Computed values

| Formula | Space group | Case | Theory | Magnetic moment [μ_B/atom] |
|---|---|---|---|---|
| CrTi<sub>2</sub>CN<sub>2</sub> | No. 42 | under 8 GPa pressure | OFR2 | 0.00 |